DFT results

compound  symmetry  functional  result
LiZnSiPN₄  #82  r²SCAN+rVV10  calculated density 4.04 g cm⁻³; formation energy with respect to competing phases 12 meV/atom; E_coh per atom 4.86 eV atom⁻¹
Sr₃As₂O₂Te₄  #5  r²SCAN+rVV10  calculated density 5.31 g cm⁻³; formation energy with respect to competing phases 83 meV/atom; E_coh per atom 4.03 eV atom⁻¹
ErAuPb  F-43m  r2SCAN  calculated density 12.40 g cm⁻³; formation energy with respect to competing phases -71 meV/atom; electronic density of states at the Fermi level N(EF) 0.04 per eV per atom
ordered BiIn₀.₅Al₀.₅Se₃  #156  optB86b-vdW  calculated density 6.25 g cm⁻³; formation energy with respect to competing phases 46 meV/atom
NbMoTe₂I₂  #44  r²SCAN+rVV10  calculated density 6.84 g cm⁻³; formation energy with respect to competing phases 66 meV/atom; E_coh per atom 3.89 eV atom⁻¹
K₃SbS₄  #217  r2SCAN  calculated density 2.62 g cm⁻³; formation energy with respect to competing phases 7 meV/atom; E_coh per atom 3.18 eV atom⁻¹
Cs₆Na₂Te  #225  r²SCAN+rVV10  calculated density 2.09 g cm⁻³; E_coh per atom 1.40 eV atom⁻¹
NaTl₃Cl₄  #221  r2SCAN  calculated density 5.12 g cm⁻³; formation energy with respect to competing phases 55 meV/atom; E_coh per atom 2.92 eV atom⁻¹
ordered LiI₀.₅Cl₀.₅  #227  r²SCAN+rVV10  calculated density 3.39 g cm⁻³; formation energy with respect to competing phases 60 meV/atom; E_coh per atom 3.19 eV atom⁻¹
GeSb₂Se₃S  #160  r²SCAN+rVV10  calculated density 5.56 g cm⁻³; formation energy with respect to competing phases 59 meV/atom; E_coh per atom 3.21 eV atom⁻¹
ordered InOI₀.₅Br₀.₅  #25  r²SCAN+rVV10  calculated density 5.71 g cm⁻³; formation energy with respect to competing phases 22 meV/atom; E_coh per atom 3.72 eV atom⁻¹
K₂Na(BF₄)₃  #165  r²SCAN+rVV10  calculated density 2.39 g cm⁻³; formation energy with respect to competing phases 40 meV/atom; E_coh per atom 5.03 eV atom⁻¹
Cs₄ThO₄  #12  r2SCAN  calculated density 5.87 g cm⁻³; E_coh per atom 4.41 eV atom⁻¹
YCBr  #12  r²SCAN+rVV10  calculated density 4.67 g cm⁻³; formation energy with respect to competing phases -9 meV/atom; E_coh per atom 5.82 eV atom⁻¹; electronic density of states at the Fermi level N(EF) 0.24 per eV per atom
Y₂Sc₄TlPbC₂  #139  r2SCAN  calculated density 6.44 g cm⁻³; formation energy with respect to competing phases 20 meV/atom; electronic density of states at the Fermi level N(EF) 0.38 per eV per atom
Na₂BeTiO₄  #7  r2SCAN  calculated density 2.91 g cm⁻³; formation energy with respect to competing phases 53 meV/atom; E_coh per atom 5.44 eV atom⁻¹